crystal  symmetry  method  mean distance from the Te site to its 3 nearest neighbours [Å]
Al1 Bi1 Te2  No. 15  r2SCAN meta-GGA  2.767
Ni1 Pt1 Te4  No. 10  r²SCAN+D3(BJ)  2.641